shorted capacitor of tetragonal (P42/nmc) HfO2 (100) between RuAl(110) electrodes, 8 cation planes thick, clamped to the polar phase's lattice, pseudocubic indices, fourfold axis in the plane along the polar phase's long axis, CsCl-type RuAl strained to fit the film, abrupt single-domain model by PBEsol with a finer k-mesh on r²SCAN+rVV10 geometries (remark: not checked against measurements; the film's middle turned polar) -> E(capacitor) − E(same capacitor, polar film) 20 meV per formula unit
interstitial O near the a-Al2O3/a-In3GaZn2O8 interface, 6.2 Å into the amorphous In3GaZn2O8 from interface 2, bonded to 1 In + 2 O at charge +2, bonded to 2 In + 1 Zn at charge -2, Fermi level at the VBM of amorphous In3GaZn2O8, against O2 molecules by DFT-r2SCAN (remark: one site in one model; not converged with the cell's size; not checked against measurements) -> defect formation energy in charge state +2 0.19 eV
(001)-oriented anatase TiO2 after surface hydroxylation (4.7 × 10¹⁴ terminal OH groups/cm²), C atom (bonded to 3 H and N; one of 2 alike) of intact adsorbed 1,3-dimethylimidazol-2-ylidene, coverage 0.78 per nm² by r²SCAN ΔSCF on r²SCAN+rVV10 geometries (remark: the real surface's full reconstruction is left out; at best metastable, as a reacted form is lower) -> C 1s binding energy (referenced to the vacuum level of the adsorbate-free surface, calibrated to one measured line) 291.40 eV
clean, 2×1-reconstructed (001) face of silicon, band of the rock of NH2 bonded to Ge (one mode per cell) at the reacting site after the step NH3(g) → NH2* + H* (at neighbouring atoms of two dimers in one row (bare Ge and bare Ge)), 2.4 nm² cell by r²SCAN+rVV10 (remark: not checked against measurements; the product may have lower forms) -> IR intensity per cell from the dynamic dipole normal to the surface 0.7 km/mol
amorphous SiBCN with 8% H (modelled as Si28B24N54C8H10), one Xe atom, at one cell's bottleneck, in a ring of 8 Si, 3 B and 11 N atoms, centred 1.71 Å from the nearest atom of the undisturbed glass, closest contact Xe to H 2.51 Å, at the transition state by r²SCAN+rVV10 (remark: the glass is a bond-switching model) -> rigid-host harmonic ω_max of the guest 180 cm^-1, rigid-host harmonic frequency ω of guest mode 2 (in descending order of frequency) 90 cm^-1
pristine TiN(100), ordered monolayer of the sulfonic acid C10H5F17O3S (R-SO3H → RSO3* + ½ H2, R = 1H,1H,2H,2H-perfluorodecyl), 2.8 molecules per nm², 1 per cell by BEEF-vdW on rev-vdW-DF2 geometries (remark: this kind of calculation missed its lab check; such changes were mostly too negative) -> overlayer-induced change in work function ΔW 1.62 eV
amorphous gallium zinc oxide with an atomic Ga:Zn ratio of 1:1, Ga atom (bonded to 4 O at 1.80 to 1.90 Å) (the lower in coupling of 2 such), defect-free, quenched sample 4 by DFT-r2SCAN (remark: such values missed their lab check; a learned potential made the glass) -> C_Q (e²qQ/h) of ⁷¹Ga -12.2 MHz, EFG asymmetry parameter η 0.85
clean InP(110) surface, surface In atom (bonded to 3 P, and to S of the adsorbate; 0.2 Å below the adsorbate-free surface's top heavy atom) beside the adsorbed product of the step H2S → SH* + H* (H2S dissociates at a bond to H), coverage 0.68 per nm² by r²SCAN on r²SCAN+rVV10 geometries (remark: the product may have lower forms) -> Bader charge on In in the ground state 1.02 e, final-state partial charge on In from Bader analysis, including the charge of the core hole 1.20 e
gas-phase ligand-exchange reaction SiH2ICH2CH3 + Zn(C2H5)2 → SiH2(CH2CH3)2 + Zn(C2H5)I by PW6B95-D3(BJ)//ωB97X-D3(BJ) (remark: not checked against measurements) -> activation enthalpy at 298 K relative to the separated reactants on the singlet surface 69.3 kJ/mol
amorphous indium gallium zinc oxide with an atomic ratio of In:Ga:Zn = 2:3:1, O atom (neighbours Ga at 1.80 Å (which has 4 O), In at 2.09 Å (5 O), In at 2.15 Å (5 O); 3.24 Å from the defect) at an O vacancy (charge +2; the missing O was bonded to 2 Ga and 1 Zn; nearest metals Ga at 1.7 Å, Ga at 2.3 Å, Zn at 2.5 Å, Ga at 3.4 Å and Zn at 3.7 Å), 1 eV broadening, energy scale calibrated to ZnO's measured peak by r²SCAN with half a core hole (remark: such values missed their lab check; a learned potential made the glass; includes a lasting rearrangement of the glass) -> O K-edge absorption onset at a cross section of 0.25 Mb 531.64 eV, O K-edge XAS centroid (528–548 eV) 538.72 eV, E_peak (O K-edge XAS, peak 1 of 4) 533.9 eV, O K-edge photoabsorption peak location (no. 2 of 4) 537.0 eV, energy of the 3rd of 4 peaks in the O K-edge XAS spectrum 539.8 eV, energy of the 4th of 4 peaks in the oxygen K-edge X-ray absorption spectrum 542.4 eV
the reaction NH3* → NH2* + H* on Ir(111) precovered with 1.9 hfac per nm², 1.61 nm² cell, hfac: hexafluoroacetylacetonate by RPBE//rev-vdW-DF2 (remark: the layer rearranges into a higher form than its reference, and a lower one may exist) -> reverse activation barrier from the separately adsorbed products 0.77 eV
GaN(10-10) surface with one NH2 bonded to each topmost Ga atom and one H to each topmost N atom, reaction NH2* + H2O2 → OOH* + NH3 (surface group's replacement), 0.99 nm² cell by transition-state theory on rev-vdW-DF2//r²SCAN+rVV10 (remark: not checked against measurements) -> base-10 logarithm of the forward reaction rate constant (s⁻¹) from the adsorbed complex at 300 °C 4.9, base-10 logarithm of the forward reaction rate constant (s⁻¹) from the adsorbed complex at 400 °C 6.0
sinoite (disilicon dinitride oxide), Cr_Si, net spin 3 μB at charge -3 and 4 μB at charge -4 by DFT-HSE06 (remark: one charge is never the lowest (negative U); the same atoms are lower as another defect; the spin is unsure; an unsure charge correction) -> mass-weighted atomic displacement between the relaxed -3 and -4 charge states 1.63 amu^½ Å, peak atomic displacement for the -3/-4 charge-state pair 0.14 Å
amorphous indium gallium zinc oxide with an atomic ratio of In:Ga:Zn = 4:1:1, Ga atom (bonded to 4 O; 3.31 Å from the defect) at interstitial H (charge +1; as a hydroxyl; nearest metals In at 2.7 Å, Zn at 2.7 Å, Zn at 2.8 Å, In at 2.8 Å and In at 2.9 Å) by LAK on r²SCAN geometries (remark: such values missed their lab check; a learned potential made the glass) -> C_Q (e²qQ/h) of ⁷¹Ga 10.9 MHz
fluorinated rutile SnO2(110), with 9.3 F per nm², reaction Sn* + 4 F* + 2 CH3CN(g) → Sn vacancy + SnF4(CH3CN)2(g) at a top Sn atom (originally bonded to 5 O and 1 F), 1.29 nm² cell by ωB97M-V//r²SCAN+rVV10 (remark: not checked against measurements; sensitive to the slab's thickness) -> ΔE_rxn per atom removed (overall reaction) 4.67 eV
Si-O cleavage by aqueous HF/HCl in a Si(OSiH3)(OH)2-OH cluster representing SiO2, 3 further explicit waters, etchant at 1 mol/L, its parts already together, associative path by ωB97M-V/SMD//B3LYP-D4 (remark: this method missed its lab check) -> ΔG of the reactant complex vs. separated reactants (25 °C) 14.6 kJ/mol, Gibbs free energy of the first transition state (Si-F bond formation and 3 H transfers) relative to the separated reactants at 25 °C 56.1 kJ/mol, relative Gibbs energy of intermediate 1 (adduct, 25 °C, separated reactants = 0) 16.8 kJ/mol, ΔG(separated reactants → adduct Int2) at 25 °C 15.1 kJ/mol, ΔG(isolated reactants → transition state 2) for cleavage of the Si–O bond at 25 °C 18.8 kJ/mol, G_rel of the product complex (25 °C, reference: infinitely separated reactants) -11.9 kJ/mol